With PET-OMat-S (machine-learned potential), we obtain for IrCo2NiCu4 (P4/mmm) a shear modulus (VRH average) of 43.87 GPa, an aggregate Young's modulus Y (VRH) of 121.7 GPa, an elastic stiffness coefficient c11 of 183.3 GPa, an elastic stiffness coefficient c12 of 179.3 GPa, an elastic stiffness coefficient c13 of 178.4 GPa and an elastic stiffness coefficient c33 of 182.7 GPa.

Calculations on Pb2HfSnO6 (P4/mmm) with MACE-MPA-0 (machine-learned potential) yield an enthalpy of formation of -2.11 eV/atom.

With PBE, we obtain for AlInB2Sb4 (P-4m2) (-1% biaxial strain in the (110) plane) a V/N of 24.9 Å³/atom.

Calculations on Au2NiAg (F-43m) (at 10 GPa) with r2SCAN yield an average Fermi velocity of 6.245 10⁵ m/s.

With optB88-vdW, we obtain for ordered MnSe0.5Te0.5 (P-6m2) (remark: doubtful) a mean density of states in a window of roughly ±0.2 eV centred on EF of 0.116 states/eV per atom.

With rev-vdW-DF2, we obtain for LiAuTaCl6 (R3) (-3% uniaxial strain along [1-100]) (remark: doubtful: the average over energy may be far from the value at the Fermi level itself, and can even change the other way) a mean density of states in a window of roughly ±0.2 eV centred on EF of 0.632 states/eV per atom.

With PBE, we obtain for Hf3ZrNb2N6 (P3m1) a V/N of 11.5 Å³/atom.

Calculations on RuBiO3 (Pm-3m) with PBEsol yield a V/N of 12.1 Å³/atom.

With SevenNet-l3i5 (machine-learned potential), we obtain for Pt2As (P4/nmm) (remark: doubtful: it relaxed to a cell whose proportions differ from the given one's by over 8%) a V/N of 17.6 Å³/atom.

Calculations on TiNbCN (P4/mmm) with PBE yield an in-plane ρλ product of 7.218 10⁻¹⁶ Ω m² and a ρ × λ parallel to the c axis of 6.749 10⁻¹⁶ Ω m².

Calculations on SnSi7C8 (P3m1) (+1.6% biaxial strain in the (0001) plane, other dimensions held) with GFN1-xTB (tight binding) yield a computed electronic band gap of 1.96 eV.

Calculations on CuPt-type In0.5Ga0.5P (-1.5% biaxial strain in the (0001) plane) with GFN1-xTB (tight binding) yield an E_strain of 4.691 meV/atom and an average in-plane stress (σxx + σyy)/2 (tensile > 0) of -2.132 GPa.

Calculations on WGeSi (I4mm) (+1.5% biaxial strain in the (001) plane) with PBE yield a mean density of states in a window of roughly ±0.2 eV centred on EF of 0.150 states/eV per atom, an average Fermi velocity of 4.688 10⁵ m/s, an E_strain of 8.791 meV/atom and an average in-plane stress (σxx + σyy)/2 (tensile > 0) of 6.329 GPa.

Calculations on SnSiC2 (P-4m2) with SCAN (remark: doubtful: it includes the strain energy of another functional's geometry) yield an enthalpy of formation of 0.34 eV/atom.

Calculations on Sr2ZrRuO6 (P4/mmm) (at 2 GPa) with PBE yield a unit-cell parameter a of 4.064 Å, a c lattice constant of 8.102 Å, a theoretical density of 5.752 g/cm3, a mean nearest-neighbour (NN) spacing of 2.168 Å, a min. Zr–1NN distance of 2.032 Å and a distance from zirconium to the furthest atom in its first coordination sphere of 2.083 Å.

With r2SCAN, we obtain for IrRu3Si4 (Pm) (on the lattice of IrNi3Si4) a mean density of states in a window of roughly ±0.2 eV centred on EF of 0.565 states/eV per atom.